First-principles data

DFT-PBE predicts that Si2GeO6 (C2) (-0.5% strain applied along the [010] axis) (remark: doubtful) has a direction-averaged hole mass mh (harmonic mean) of 3.581 m₀.

DFT-PBEsol predicts that K2AuScCl6 (Fm-3m) has an electron band mass of 0.50 m₀.